Computed values

PBE run on GeN8Si4Sn [Pm], biaxial ε_∥ = -1.5%, (001) plane finished: theoretical minimum direct band gap = 2.658 eV
PBE run on ordered Ta0.25Nb0.75S2 [P2/m] finished: average DOS within approximately ±0.4 eV of the Fermi level = 0.476 states/eV per atom
rSCAN run on GaO4P [I-4], +3.6% [110] uniaxial strain, lateral dimensions fixed (remark: doubtful) finished: directionally averaged hole effective mass (harmonic mean) = 5.303 m_e
SevenNet-0 (machine-learned potential) run on Ni2NBr [P-6m2] finished: atomic volume = 13 A^3/atom
HSE06@PBE run on AuNa2P [Cmcm] finished: theoretical electronic band gap = 0.8 eV
PBE run on O6ScTi2Y [P-3m1] finished: average DOS within approximately ±0.2 eV of the Fermi level = 0.479 states/eV per atom, spin polarisation near the Fermi level = 58.03 %, maximum site-projected spin moment = 0.337 Bohr magnetons
PET-OMat-S (machine-learned potential) run on Hg6SSe2Te3 [P3m1] finished: arithmetic mean of the Voigt and Reuss shear moduli = 13.29 GPa, E_Hill = 35.51 GPa, elastic modulus C11 = 57.79 GPa, elastic modulus C12 = 25.69 GPa, elastic modulus C13 = 23.10 GPa, elastic modulus C33 = 64.79 GPa
PBEsol run on AlB2GaN4 [P3m1] finished: directionally averaged hole effective mass (harmonic mean) = 1.100 m_e
r2SCAN+rVV10 run on HfSn2S3Se3 [Cm] finished: E_f = -0.9 eV atom⁻¹
r2SCAN+rVV10 run on AgAl3Ni [P3m1], (0001)-plane biaxial strain: +3.6%, cell clamped out of plane finished: average DOS within approximately ±0.4 eV of the Fermi level = 0.211 states/eV per atom, strain energy per atom = 34.32 meV atom⁻¹, direction-averaged in-plane stress σ_ip (positive for tension) = 9.114 GPa
r²SCAN run on Pb2STe [Pmm2], +3% biaxial strain in the (100) plane, other dimensions held finished: effective mass of electrons = 0.20 m_e
PBE run on InGaAlAs3 [Imm2], -1.5% uniaxial strain along [010], other dimensions held finished: strain energy per atom = 2.186 meV atom⁻¹, uniaxial stress σ (positive in tension) = -1.746 GPa
MACE-MPA-0 (machine-learned potential) run on AsGa2InSb2 [P3m1], (11-20)-plane biaxial strain: +1%, cell clamped out of plane finished: strain energy per atom = 2.064 meV atom⁻¹, direction-averaged in-plane stress σ_ip (positive for tension) = 1.080 GPa
PBEsol run on SrZnAsF [P4/nmm] finished: ρ = 5.506 g/cm3, average nearest-neighbour interatomic distance = 2.508 Å, a-axis lattice constant = 4.069 Å, unit cell dimension c = 8.995 Å, average distance from the As site to its 4 nearest neighbors = 2.554 Å
LDA run on TiCoNi2Al2 [Amm2] (remark: doubtful: it includes the strain energy of another functional's geometry) finished: E_f = -0.5 eV atom⁻¹
r²SCAN run on Sr3Tc2O8 [R-3m], on the lattice of Sr3Mn2O8 finished: average DOS within approximately ±0.4 eV of the Fermi level = 0.727 states/eV per atom
PBEsol run on CdCu2GeO4 [P-3m1], constrained to the Cu2PbGeO4 lattice finished: average DOS within approximately ±0.2 eV of the Fermi level = 0.604 states/eV per atom, spin polarisation near the Fermi level = -36.77 %, maximum site-projected spin moment = 0.206 Bohr magnetons
PBEsol run on HfO4Si [F-43m], biaxial ε_∥ = -2.25%, (001) plane finished: theoretical electronic band gap = 4.8 eV [measured: unstrained HfO4Si (amorphous): band gap = 6.0 eV]
HSE06@PBE run on N4SiZr2 [Pm] finished: theoretical electronic band gap = 3.2 eV
PBEsol run on ThCr2Si2-type As2BaNi2, +3% [001] uniaxial strain, lateral dimensions fixed finished: average DOS within approximately ±0.2 eV of the Fermi level = 0.792 states/eV per atom, strain energy per atom = 4.440 meV atom⁻¹, uniaxial stress σ (positive in tension) = 2.409 GPa
LDA run on CNZr2 [Fd-3m] (remark: doubtful: it includes the strain energy of another functional's geometry) finished: E_f = -1.6 eV atom⁻¹
revPBE run on O6PbSnSr2 [P4/mmm] (remark: doubtful: it includes the strain energy of another functional's geometry) finished: E_f = -1.7 eV atom⁻¹
PBE run on MnO4V [P21/c], biaxial ε_∥ = +1.6%, (010) plane finished: average DOS within approximately ±0.4 eV of the Fermi level = 0.341 states/eV per atom, spin polarisation near the Fermi level = 64.58 %, maximum site-projected spin moment = 2.753 Bohr magnetons, strain energy per atom = 4.735 meV atom⁻¹, direction-averaged in-plane stress σ_ip (positive for tension) = 4.828 GPa
PBEsol run on InN3Sc2 [P-3m1], -2% [0001] uniaxial strain finished: effective mass of electrons = 0.51 m_e
PBEsol run on Ho2O2Se [P-3m1] (remark: doubtful: the gap is so narrow that the bands may be crossed or inverted) finished: theoretical electronic band gap = 0.0 eV
r²SCAN run on AlB2-type LuB2 [P6/mmm], -1.5% biaxial strain in the (0001) plane, other dimensions held finished: theoretical electronic band gap = 0.0 eV
PBE run on Nd4NiGa18 [I4/mmm] finished: atomic volume = 20 A^3/atom
PET-OMat-S (machine-learned potential) run on MoP4ReTa2 [P3m1] (remark: without LO-TO splitting) finished: highest optical phonon frequency at Γ = 451 cm-1
PBEsol run on CaZn2P2 [P-3m1], +1.5% biaxial strain in the (11-20) plane, other dimensions held finished: effective mass of electrons = 0.32 m_e
PBEsol run on B2 CoHf [Pm-3m] (remark: not the ground state) finished: net spin moment = 0.1 Bohr magnetons per atom
MACE-MPA-0 (machine-learned potential) run on H4Li2Pd [I4/mmm], (001)-plane biaxial strain: +3%, cell clamped out of plane finished: strain energy per atom = 4.695 meV atom⁻¹, direction-averaged in-plane stress σ_ip (positive for tension) = 2.438 GPa
PET-OMat-S (machine-learned potential) run on AsIn3Sb2 [Imm2], at a pressure of 2 GPa finished: min. optical phonon freq. at Γ (imag. as negative) = 35.54 cm-1